Computed values

When the reaction HfBr4* → Hf vacancy + HfBr4(g) at a top Hf atom (originally bonded to 5 F and 1 O) on amorphous HfO₂ with 6.7×10¹⁴ F atoms/cm² (1.19 nm² surface cell) is calculated with HSE06-D3(BJ)//r2SCAN+rVV10 (remark: not checked against measurements; a state may be metastable; one patch of a glass that a learned potential made; the surface is metastable, as it has a lower form), the desorption energy (E_des) of the etch product is 4.31 eV.

When the reaction Mg(OiPr)2* → Mg vacancy + Mg(OiPr)2(g) at a top Mg atom (originally bonded to 5 Cl) on MgCl₂ (101̄4) (1.56 nm² surface cell) is calculated with r2SCAN+rVV10 (remark: not checked against measurements), the desorption energy (E_des) of the etch product is 4.44 eV.

When the reaction HfH2* + 2 F* → Hf vacancy + HfH2F2(g) at a top Hf atom (originally bonded to 6 F) on HfF₄ (100) (1.52 nm² surface cell) is calculated with HSE06-D3(BJ)//r2SCAN+rVV10 (remark: not checked against measurements), the desorption energy (E_des) of the etch product is 3.31 eV.

When the reaction Hf(NMe2)2* + 2 F* → Hf vacancy + HfF2(NMe2)2(g) at a top Hf atom (originally bonded to 6 F) on HfF₄ in the amorphous phase (1.39 nm² surface cell) is calculated with RPBE//r2SCAN+rVV10 (remark: not checked against measurements; one site of one small amorphous model), the desorption energy (E_des) of the etch product is 0.21 eV.

When the reaction Cu(THF)2* + 2 Cl* → Cu vacancy + CuCl2(THF)2(g) at a top Cu atom (originally bonded to 4 Cl) on CuCl2(001) (1.67 nm² cell) is calculated with rev-vdW-DF2//r2SCAN+rVV10 (remark: not checked against measurements; a lower magnetic state may exist; a state may be metastable; its electronic state is in doubt), the desorption energy (E_des) of the etch product is 2.36 eV.

We ran rev-vdW-DF2//r2SCAN+rVV10 on the reaction Al(PMe3)2* + 3 F* → Al vacancy + AlF3(PMe3)2(g) at a top Al atom (originally bonded to 2 O and 2 F) on amorphous Al₂O₃ with 7.2×10¹⁴ F atoms/cm² (1.11 nm² surface cell) (remark: not checked against measurements; a state may be metastable; crowded by its periodic images; one patch of a glass that a learned potential made; the surface is metastable, as it has a lower form) and found that its desorption energy (E_des) of the etch product is 2.40 eV.

When the reaction AlBr* + 2 F* → AlF2Br(g) at the added Al atom (originally bonded to 5 F) on α-AlF₃(011̄2) decorated with a single added AlF₃ unit (1.92 nm² surface cell) is calculated with RPBE//r2SCAN+rVV10 (remark: not checked against measurements), the desorption energy (E_des) of the etch product is 1.67 eV.

We ran rev-vdW-DF2//r2SCAN+rVV10 on the reaction Li(CH3CN)* + F* → Li vacancy + LiF(CH3CN)(g) at a top Li atom (originally bonded to 5 F) on LiF (100) (1.18 nm² surface cell) (remark: not checked against measurements) and found that its desorption energy (E_des) of the etch product is 3.22 eV.

When the reaction Zn(NMe3)* + 2 F* → Zn vacancy + ZnF2(NMe3)(g) at a top Zn atom (originally bonded to 4 F and 1 O) on fluorinated wurtzite ZnO(10-10), with 11.9 F per nm² (1.34 nm² cell) is calculated with RPBE//r2SCAN+rVV10 (remark: not checked against measurements; a state may be metastable; the surface is metastable, as it has a lower form), the desorption energy (E_des) of the etch product is 0.91 eV.

When the reaction Ti(hfac)4* + 4 H* (on O) → Ti vacancy holding 4 H + Ti(hfac)4(g) at a top Ti atom (originally bonded to 5 O) on (110) face of rutile TiO₂ without adsorbates (1.15 nm² surface cell) is calculated with RPBE//r2SCAN+rVV10 (remark: not checked against measurements; crowded by its periodic images; sensitive to the slab's thickness), the desorption energy (E_des) of the etch product is -3.15 eV.

We ran r2SCAN+rVV10 on the reaction ScBr3* → Sc vacancy + ScBr3(g) at a top Sc atom (originally bonded to 5 F) on five-coordinate site of ScF₃(100) (1.62 nm² surface cell) (remark: not checked against measurements; a state may be metastable; the vacancy's form may be peculiar to r2SCAN+rVV10) and found that its desorption energy (E_des) of the etch product is 5.14 eV.

When the reaction HfCl3* + F* → Hf vacancy + HfFCl3(g) at a top Hf atom (originally bonded to already come out onto the surface, 6.3 Å from its site, and has 6 F) on fluorinated m-HfO₂(1̄11) with 18.3 F/nm² (restructured surface, 1.31 nm² supercell) is calculated with RPBE//r2SCAN+rVV10 (remark: not checked against measurements; the surface has many rebuilt forms, and lower ones may exist; the surface is metastable, as it has a lower form), the desorption energy (E_des) of the etch product is 0.71 eV.

We ran r2SCAN+rVV10 on the reaction Ga(OCH3)* + 2 F* → Ga vacancy + GaF2(OCH3)(g) at a top Ga atom (originally bonded to 3 F and 2 O) on fluorine-passivated β-Ga₂O₃(010) with 11.6 fluorine atoms per nm² (1.37 nm² surface cell) (remark: not checked against measurements; the surface is metastable, as it has a lower form) and found that its desorption energy (E_des) of the etch product is 5.35 eV.

When the reaction Zr(HCOO)* + 3 F* → Zr vacancy + ZrF3(HCOO)(g) at a top Zr atom (originally bonded to already come out onto the surface, 6.4 Å from its site, and has 6 F) on fluorinated m-ZrO₂(1̄11) with 18.0 F/nm² (restructured surface, 1.33 nm² supercell) is calculated with HSE06-D3(BJ)//r2SCAN+rVV10 (remark: not checked against measurements; includes a rearrangement of the surface; the surface has many rebuilt forms, and lower ones may exist; the surface is metastable, as it has a lower form), the desorption energy (E_des) of the etch product is 3.04 eV.

We ran rev-vdW-DF2//r2SCAN+rVV10 on the reaction Ga* + 3 F* → Ga vacancy + GaF3(g) at a top Ga atom (originally bonded to 5 F) on GaF3(01-12) at its fivefold site (2.01 nm² cell) (remark: not checked against measurements) and found that its desorption energy (E_des) of the etch product is 3.73 eV.

When the reaction SnCl3* + F* → Sn vacancy + SnFCl3(g) at a top Sn atom (originally bonded to 5 O and 1 F) on fluorinated (110) surface of rutile SnO₂ bearing 9.3 F atoms per nm² (1.29 nm² surface cell) is calculated with RPBE//r2SCAN+rVV10 (remark: not checked against measurements; a state may be metastable; sensitive to the slab's thickness), the desorption energy (E_des) of the etch product is 0.42 eV.

When the reaction Mn(TMEDA)* + 2 Cl* → Mn vacancy + MnCl2(TMEDA)(g) (TMEDA = tetramethylethylenediamine) at a top Mn atom (originally bonded to 5 Cl) on MnCl₂ (101̄4) (1.58 nm² surface cell) is calculated with RPBE//r2SCAN+rVV10 (remark: not checked against measurements), the desorption energy (E_des) of the etch product is -0.06 eV.

When the reaction Y(NMe2)* + 2 F* → Y vacancy + YF2(NMe2)(g) at a top Y atom (originally bonded to 8 F) on YF₃ (010) (1.66 nm² surface cell) is calculated with RPBE//r2SCAN+rVV10 (remark: not checked against measurements), the desorption energy (E_des) of the etch product is 2.89 eV.

When the reaction Cd(hfac)2* → Cd vacancy + Cd(hfac)2(g) at a top Cd atom (originally bonded to 7 F) on CdF2(111) (1.50 nm² cell) is calculated with rev-vdW-DF2//r2SCAN+rVV10 (remark: not checked against measurements), the desorption energy (E_des) of the etch product is 2.77 eV.

We ran RPBE//r2SCAN+rVV10 on the reaction Co(CO)* + 2 Cl* → CoCl2(CO)(g) at the added Co atom (originally bonded to 4 Cl) on CoCl₂(101̄4) with a single extra CoCl₂ formula unit (1.49 nm² surface cell) (remark: not checked against measurements; another spin state is close in energy; its electronic state is in doubt) and found that its desorption energy (E_des) of the etch product is 0.50 eV.

When the reaction Cu(HCOO)* + H* (on O) → Cu vacancy holding 1 H + Cu(HCOO)(g) at a top Cu atom (originally bonded to 1 O) on bare Cu2O(111) (1.24 nm² cell) is calculated with rev-vdW-DF2//r2SCAN+rVV10 (remark: not checked against measurements; its electronic state is in doubt), the desorption energy (E_des) of the etch product is 3.45 eV.

When the reaction Y(HCOO)3* + 3 H* (on O) → Y vacancy holding 3 H + Y(HCOO)3(g) at a top Y atom (originally bonded to 5 O) on clean Y₂O₃(111) slab with the bixbyite structure (1.94 nm² surface cell) is calculated with HSE06-D3(BJ)//r2SCAN+rVV10 (remark: not checked against measurements; a state may be metastable), the desorption energy (E_des) of the etch product is 5.96 eV.

We ran rev-vdW-DF2//r2SCAN+rVV10 on the reaction Zr(NMe2)2* + 2 F* → ZrF2(NMe2)2(g) at the added Zr atom (originally bonded to 6 F) on β-ZrF₄(100) slab with one ZrF₄ unit added (1.54 nm² surface cell) (remark: not checked against measurements; a state may be metastable) and found that its desorption energy (E_des) of the etch product is 1.84 eV.

We ran rev-vdW-DF2//r2SCAN+rVV10 on the reaction MgBr2* → Mg vacancy + MgBr2(g) at a top Mg atom (originally bonded to 5 F) on MgF2(110) (1.58 nm² cell) (remark: not checked against measurements; a state may be metastable) and found that its desorption energy (E_des) of the etch product is 3.53 eV.